DFT results

LDA predicts that Zr2Si [I4/mcm] has an electronic density of states near the Fermi level (within about 0.2 eV) of 0.509 states/eV per atom.
PBE predicts that a MnP-type NiSi(100) slab [Pnma] (5.2 Å thick layer) has an average distance from each atom to its closest neighbor of 2.285 Å, a slab thickness d between the centres of the outermost atoms of 4.250 Å and a minimum atomic pair distance r_min of 2.270 Å.
AM05 gives SnPb2CdZnSe5 [Cm] (remark: doubtful: it includes the strain energy of another functional's geometry) a formation enthalpy of -0.47 eV atom⁻¹.
PBEsol predicts that Hf2TiN3 [I4/mmm] has an electronic density of states near the Fermi level (within about 0.4 eV) of 0.352 states/eV per atom.
PBEsol predicts that the (100) surface of RuPdGe2 [P21] (4.8 Å film) has a surface energy σ of 1.14 J/m².
PBEsol gives P at the Se position in a sheet of WSeTe (1 out of 12) a total magnetic moment per cell of 1 Bohr magnetons and a largest atomic spin magnetic moment of 0.189 Bohr magnetons.
PBE gives an ordered W0.5Mo0.5InAs(100) slab [C2/m] (4.7 Å thick layer) (remark: doubtful: it includes the strain energy of another functional's geometry) a surface energy σ of 0.59 J/m².
PBE+D3(BJ) predicts that a 2D sheet of In3Se2S [Cm] (2-layer) (remark: doubtful) has a directional harmonic mean hole mass ⟨1/mh*⟩⁻¹ of 1.872 m₀.
HSE06@PBE gives a 2D sheet of MoTeSe [C2/m] (2-layer) a calculated lowest direct band-gap energy E_dir of 1.525 eV.
r2SCAN predicts that ordered Ga0.8Al0.2P0.8As0.2 [Cm] has a volume per atom of 20.8 Å3/atom.
PBE predicts that a MgAg3(100) slab [I4/mmm] (6.1 Å thick layer) has a work function Φ of 4.10 eV.
r2SCAN gives a C49 ZrSi2(110) slab (3.6 Å thick layer) a work function Φ of 2.95 eV. In the lab, ZrSi2 (Cmcm) shows a work function of 4.1 eV.
PET-OMAD-S (machine-learned potential) gives Ti2GaAl [Pmmm] a bulk modulus K of 114 GPa.
PBE gives Bi substituting for Se (site 1 of 4) in SnPtS2Se2 [P3m1] (1 in 12) (remark: doubtful: it includes the strain energy of another functional's geometry) a substitutional energy of 1.00 eV.
PBE gives O substituting for F in AgAuF4 [I4/mcm] (12.5% O) a total magnetic moment per cell of 1 Bohr magnetons and a largest atomic spin magnetic moment of 0.318 Bohr magnetons.
PBEsol gives In2AlSb2As [P3m1] a volume per atom of 30.4 Å3/atom.